| Crystal | Symmetry | Case | Theory | Remark | Result |
|---|---|---|---|---|---|
| Ag2CoSiTe4 | I-42m | +1.6% biaxial strain in the (001) plane | PBEsol+DMFT | - | highest long-lived on-site d-electron moment in the paramagnetic (PM) phase 1.915 μ_B; largest instantaneous d-electron local moment 2.015 μ_B |
| Mn2SiGe | P21 | +1.6% biaxial strain in the (001) plane | PBEsol+DMFT | - | highest long-lived on-site d-electron moment in the paramagnetic (PM) phase 0.958 μ_B; largest instantaneous d-electron local moment 2.116 μ_B; ratio of the quasiparticle effective mass to the band mass 2.143 |
| Al$_2$CrHf$_3$C$_2$ | P3m1, No. 156 | - | PBEsol+DMFT | - | highest long-lived on-site d-electron moment in the paramagnetic (PM) phase 0.666 μ_B; largest instantaneous d-electron local moment 2.099 μ_B; ratio of the quasiparticle effective mass to the band mass 1.359 |
| IrMn$_3$ | I4/mmm, No. 139 | +2.4% (001) biaxial strain | PBEsol+DMFT | - | highest long-lived on-site d-electron moment in the paramagnetic (PM) phase 1.287 μ_B; largest instantaneous d-electron local moment 2.416 μ_B; ratio of the quasiparticle effective mass to the band mass 2.571 |
| Fe$_3$Si$_2$ | R$\bar{3}$m, No. 166 | -2.25% biaxial strain in (0001), no Poisson relaxation | PBEsol+DMFT | - | highest long-lived on-site d-electron moment in the paramagnetic (PM) phase 0.818 μ_B; largest instantaneous d-electron local moment 1.849 μ_B; ratio of the quasiparticle effective mass to the band mass 2.128 |
| Mn$_4$As$_3$ | C2/m, No. 12 | - | PBEsol+DMFT | not the ground state | highest long-lived on-site d-electron moment in the paramagnetic (PM) phase 2.567 μ_B; largest instantaneous d-electron local moment 2.961 μ_B |
| Cr$_6$Zr$_7$ | R$\bar{3}$m, No. 166 | at the lattice parameters of Ta$_7$Cr$_6$ | PBEsol+DMFT | - | highest long-lived on-site d-electron moment in the paramagnetic (PM) phase 0.299 μ_B; largest instantaneous d-electron local moment 2.044 μ_B; ratio of the quasiparticle effective mass to the band mass 1.208 |
| NiCo$_5$NbTi | Pmm2, No. 25 | - | PBEsol+DMFT | - | highest long-lived on-site d-electron moment in the paramagnetic (PM) phase 0.408 μ_B; largest instantaneous d-electron local moment 1.734 μ_B; ratio of the quasiparticle effective mass to the band mass 1.623 |
| LaMnIn5 | P4/mmm | -1% biaxial strain in the (100) plane | PBEsol+DMFT | - | highest long-lived on-site d-electron moment in the paramagnetic (PM) phase 2.887 μ_B; largest instantaneous d-electron local moment 3.178 μ_B |
| Nb$_2$CrHfC$_4$ | C2/m, No. 12 | at the lattice parameters of TiCrNb$_2$C$_4$ | PBEsol+DMFT | - | highest long-lived on-site d-electron moment in the paramagnetic (PM) phase 1.090 μ_B; largest instantaneous d-electron local moment 2.134 μ_B; ratio of the quasiparticle effective mass to the band mass 1.979 |
| SrNbNO2 | Ima2 | at 5 GPa | PBEsol+DMFT | - | highest long-lived on-site d-electron moment in the paramagnetic (PM) phase 0.029 μ_B; largest instantaneous d-electron local moment 1.468 μ_B |
| layered NbLiO$_2$ | - | - | PBEsol+DMFT | - | highest long-lived on-site d-electron moment in the paramagnetic (PM) phase 0.046 μ_B; largest instantaneous d-electron local moment 1.510 μ_B |
| Pt$_3$Rh$_3$IrFe$_2$ | Cm, No. 8 | - | PBEsol+DMFT | not the ground state | highest long-lived on-site d-electron moment in the paramagnetic (PM) phase 2.499 μ_B; largest instantaneous d-electron local moment 2.777 μ_B |
| VHfAl$_2$N$_4$ | R3m, No. 160 | - | PBEsol+DMFT | - | highest long-lived on-site d-electron moment in the paramagnetic (PM) phase 0.491 μ_B; largest instantaneous d-electron local moment 1.815 μ_B; ratio of the quasiparticle effective mass to the band mass 1.569 |
| MnZnF$_6$ | P312, No. 149 | - | PBEsol+DMFT | - | highest long-lived on-site d-electron moment in the paramagnetic (PM) phase 2.986 μ_B; largest instantaneous d-electron local moment 3.132 μ_B |
| Fe$_2$YC$_2$ | I4/mmm, No. 139 | - | PBEsol+DMFT | - | highest long-lived on-site d-electron moment in the paramagnetic (PM) phase 0.114 μ_B; largest instantaneous d-electron local moment 1.681 μ_B; ratio of the quasiparticle effective mass to the band mass 1.200 |